First-principles data

DFT (PBE) run on orthorhombic ZrTaIr₂Si₂ (Pmn2₁) finished: DOS within ~0.4 eV of EF = 0.484 states/eV per atom
DFT (LDA) run on orthorhombic SiMoN₂H₄ (Amm2), two-dimensional structure, 1 monolayer finished: theoretical bandgap energy = 1.65 eV